Computed values

PBE predicts that ordered AlAs0.25P0.25Sb0.5 (space group Pm) has a mh* (harmonic average over directions) of 0.327 m_0, a shear modulus (VRH average) of 34.94 GPa, a VRH Young's modulus of 87.73 GPa, a maximum phonon frequency at Γ (simulation cell) of 393.5 cm^-1, an energy relative to the composition-weighted average of Al2AsSb and Al2PSb in their Pmn21 forms of 1.748 meV atom⁻¹ and a Poisson's ratio (Voigt–Reuss–Hill average) of 0.255.
RPBE predicts that zinc-blende magnesium telluride has a mh* (harmonic average over directions) of 0.444 m_0.
r2SCAN+D3(BJ) gives LiBiCl4 (space group C2/m) (remark: doubtful) a mh* (harmonic average over directions) of 1.775 m_0.
PBE+D3(BJ) predicts that ordered K1.5Na0.5BaSnO4 (space group P1) (remark: doubtful) has a mh* (harmonic average over directions) of 1.764 m_0.
r2SCAN predicts that Sr4MgZnN4 (space group Cmmm) has a mh* (harmonic average over directions) of 0.770 m_0 and an energy relative to the composition-weighted average of Sr2ZnN2 and Sr2MgN2 in their I4/mmm forms of 6.698 meV atom⁻¹.
PBEsol gives GaLuO3 (space group R3c) (remark: doubtful) a mh* (harmonic average over directions) of 7.274 m_0.
PBE gives ScGa2Al3N6 (space group Cm) a mh* (harmonic average over directions) of 3.042 m_0.
r2SCAN gives LaScTa2O8 (space group I-4) a mh* (harmonic average over directions) of 1.773 m_0.
GLLB-SC gives Cd3TeSe2 (space group Cmc2_1) a mh* (harmonic average over directions) of 0.247 m_0.
PBE+D3 predicts that BaSeS (space group Cc) (remark: doubtful) has a mh* (harmonic average over directions) of 1.373 m_0.
PBE gives ordered In0.6Al0.4As0.2P0.8 (space group Cm) a mh* (harmonic average over directions) of 0.427 m_0 and an energy relative to the composition-weighted average of In3Al2As5 and In3Al2P5 in their Imm2 forms of 5.115 meV atom⁻¹.
r2SCAN+D3(BJ) gives a sheet of ordered Mo0.25W0.75S2 (space group R3m) (2 layers thick) a mh* (harmonic average over directions) of 0.976 m_0.
revTPSS predicts that a sheet of Pb8SeS7 has a mh* (harmonic average over directions) of 0.172 m_0.
PBEsol predicts that K4ZnAsP (space group R3m) (remark: doubtful) has a mh* (harmonic average over directions) of 2.268 m_0.
LDA gives a sheet of ordered MoSe0.25S0.75Te a mh* (harmonic average over directions) of 5.751 m_0.
PBE gives K4BrCl3 (space group Im-3m) a mh* (harmonic average over directions) of 1.305 m_0, an energy relative to the composition-weighted average of KCl and KBr in their Pm-3m forms of 6.737 meV atom⁻¹, a shear modulus (VRH average) of 9.22 GPa, a VRH Young's modulus of 23.76 GPa, a maximum phonon frequency at Γ (simulation cell) of 129.7 cm^-1 and a Poisson's ratio (Voigt–Reuss–Hill average) of 0.289.